Computed values

| compound | space group | system | method | result |
|---|---|---|---|---|
| Rb2AsOF5 | I4mm | - | hybrid DFT (HSE06) | formation energy -2.44 eV per atom |
| Mg2Pd9In | P4/mmm | neutral indium-on-palladium antisite (In_Pd) (site 4 of 4), 24-atom supercell | DFT-PBEsol | density of states within about 0.4 eV of the Fermi level 0.686 states/eV per atom |